Calculated properties

At the hybrid DFT (HSE06) level, a Si atom (bonded to 4 Si at 2.33 to 2.47 Å; 4.1 Å from the defect's centre; 5.2 Å into the Si from the interface) at interstitial H (charge -1; 7.4 Å into the Si from the interface) in a stack of Si₄O₅N₂ film on the Si(001) substrate (remark: one small model of the interface) shows an intrinsic-atomic-orbital (IAO) charge of Si (ground state) of -0.11 e.
According to hybrid DFT (HSE06), a Si atom (bonded to 3 Si at 2.36 to 2.43 Å; 2.1 Å from the defect's centre; 7.5 Å into the Si from the other interface) at a Si vacancy (charge -2; 7.5 Å into the Si from the interface) in a stack of coherent Si₀.₇₅Ge₀.₂₅/Si(001) heterostructure with Si₀.₇₅Ge₀.₂₅ strained to the substrate (remark: one small model of the interface) has an intrinsic-atomic-orbital (IAO) charge of Si (ground state) of -0.11 e.
At the HSE06 on HSE06+D3(BJ) geometries level, a Si atom (bonded to 3 O at 1.61 to 1.66 Å and 1 Si at 2.35 Å; 1.3 Å from the defect's centre; 2.0 Å into the amorphous SiO2 from the interface) at an O vacancy (charge 0; 1.8 Å into the amorphous SiO2 from the interface) in a stack of amorphous SiO₂ on single-layer MoS₂ (remark: one small model of the interface) shows an intrinsic-atomic-orbital (IAO) charge of Si (ground state) of 1.38 e.
At the hybrid DFT (HSE06) level, a Si atom (bonded to 2 O at 1.70 to 1.80 Å and 2 Si at 2.41 to 2.44 Å; 0.0 Å from the defect's centre; 0.1 Å into the Si from the interface) at a Si dangling bond (backed by two Si and one O) (charge +1; 0.1 Å into the Si from the interface) in a stack of Al₂O₃ film on the Si(001) substrate (remark: one small model of the interface) shows an intrinsic-atomic-orbital (IAO) charge of Si (ground state) of 0.97 e.
At the hybrid DFT (HSE06) level, a Si atom (bonded to 4 N at 1.68 to 1.89 Å; 3.3 Å from the defect's centre; 5.0 Å into the amorphous Si3N4 from the interface at the N face (000-1) of Al0.25Ga0.75N) at an N vacancy (charge +3; 3.7 Å into the amorphous Si3N4 from the interface at the N face (000-1) of Al0.25Ga0.75N) in a stack of Si3N4 on the polar faces of Al0.25Ga0.75N (remark: one small model of the interface; includes a wider rearrangement of the stack; atoms move off their sites; a bond of the stack has broken) shows an intrinsic-atomic-orbital (IAO) charge of Si (ground state) of 1.47 e.
According to hybrid DFT (HSE06), a Si atom (bonded to 3 O at 1.64 to 1.67 Å and 1 Si at 2.63 Å; 1.3 Å from the defect's centre; 3.6 Å into the amorphous SiO2 from the interface at the C face (000-1) of 4H-SiC) at an O vacancy (charge 0; 2.5 Å into the amorphous SiO2 from the interface at the C face (000-1) of 4H-SiC) in a stack of SiO₂ on 4H-SiC(0001) and (000-1) (remark: one small model of the interface) has an intrinsic-atomic-orbital (IAO) charge of Si (ground state) of 1.40 e.
At the hybrid DFT (HSE06) level, a Si atom (bonded to 3 Si at 2.34 to 2.35 Å; 2.6 Å from the defect's centre; 4.9 Å into the Si from the interface) at a Si vacancy with added 3 H (charge 0; spin moment 1 μB; 3.3 Å into the Si from the interface) in a stack of model 3 of the SiO₂/Si(001) interface (remark: one small model of the interface) shows an intrinsic-atomic-orbital (IAO) charge of Si (ground state) of -0.02 e.
At the hybrid DFT (HSE06) level, a Si atom (bonded to 3 O at 1.62 to 1.64 Å and 1 Si at 2.42 Å; 1.4 Å from the defect's centre; 6.1 Å into the amorphous SiO2 from the interface) at an O vacancy (charge 0; 6.2 Å into the amorphous SiO2 from the interface) in a stack of m-HfO₂(001) on a-SiO₂ (remark: one small model of the interface) shows an intrinsic-atomic-orbital (IAO) charge of Si (ground state) of 1.38 e.
At the hybrid DFT (HSE06) level, a Si atom (bonded to 1 O at 1.68 Å, 1 Ge at 2.40 Å and 1 Si at 2.41 Å; 1.4 Å from the defect's centre; 0.6 Å into the Si0.5Ge0.5 from the interface) at an O vacancy (charge 0; 0.2 Å into the Si0.5Ge0.5 from the interface) in a stack of SiO₂/Si₀.₅Ge₀.₅(001) strained to Si (remark: one small model of the interface; the alloy is an ordered stand-in) shows an intrinsic-atomic-orbital (IAO) charge of Si (ground state) of 0.57 e.
At the hybrid DFT (HSE06) level, a Si atom (bonded to 3 O at 1.56 to 1.59 Å; 4.1 Å from the defect's centre; 0.6 Å into the amorphous SiO2 from the interface) at an O vacancy with added S (charge +6; 2.8 Å into the amorphous InGaZnO4 from the interface) in a stack of amorphous SiO₂/amorphous InGaZnO₄ heterostructure (remark: one small model of the interface; includes a wider rearrangement of the stack; an unsure alignment; atoms move off their sites; the passivant doesn't stay bonded at the defect) shows an intrinsic-atomic-orbital (IAO) charge of Si (ground state) of 1.80 e.
At the hybrid DFT (HSE06) level, a Si atom (bonded to 3 N at 1.64 to 1.71 Å; 1.9 Å from the defect's centre; 4.5 Å into the amorphous Si3N4 from the interface at the N face (000-1) of GaN) at an N vacancy (charge +3; 5.3 Å into the amorphous Si3N4 from the interface at the N face (000-1) of GaN) in a stack of slab of GaN with Si₃N₄-covered polar faces (remark: one small model of the interface; includes a wider rearrangement of the stack) shows an intrinsic-atomic-orbital (IAO) charge of Si (ground state) of 1.51 e.
At the hybrid DFT (HSE06) level, a Si atom (bonded to 4 Si at 2.35 to 2.37 Å; 2.8 Å from the defect's centre; 7.4 Å into the Si0.5Ge0.5 from the Si0.5Ge0.5/SiO2 interface at the channel's upper face) at interstitial H (charge -1; 7.2 Å into the Si0.5Ge0.5 from the Si0.5Ge0.5/SiO2 interface at the channel's upper face) in a stack of HfO₂/SiO₂ on strained Si₀.₅Ge₀.₅(001) with the in-plane lattice constant of Si (remark: one small model of the interface; the alloy is an ordered stand-in) shows an intrinsic-atomic-orbital (IAO) charge of Si (ground state) of 0.01 e.